{"formula": "a parallel bilayer of WSe2 midway between AbA BcB and AbA CaC stacking", "case": "sites lettered from the bottom, anions in capitals, doped by two symmetric gates, carriers at 300 K, atoms held fixed", "xc": "rev-vdW-DF2", "remark": "not checked against measurements", "electronic free energy relative to AbA BcB stacking at an electron density of 3×10¹³ cm⁻² [meV per unit cell]": 16.22}
{"formula": "R-stacked bilayer WS2 halfway between the AbA BcB and AbA CaC stackings", "case": "stacking written from the bottom layer up, anion sites capitalized, field-effect doping with two symmetric gates, 300 K electronic temperature, no relaxation upon doping", "xc": "r2SCAN+rVV10", "remark": "not checked against measurements", "electronic free energy relative to AbA BcB stacking at an electron density of 3×10¹³ cm⁻² [meV per unit cell]": 13.67}
{"formula": "a parallel bilayer of MoSe2 on WSe2 in AbA CaC stacking", "case": "sites lettered from the bottom, anions in capitals, strained to a common lattice, doped by two symmetric gates, carriers at 300 K, atoms held fixed", "xc": "rev-vdW-DF2", "remark": "not checked against measurements", "electronic free energy relative to AbA BcB stacking at an electron density of 3×10¹³ cm⁻² [meV per unit cell]": 0.39}